{"compound": "ZnCdO2", "space_group": "P-6m2", "method": "PBEsol", "remark": "doubtful: the cell and its end members may not have kept one structure", "enthalpy of mixing ΔH_mix from the P63/mmc end members CdO and ZnO [meV/atom]": 114.8}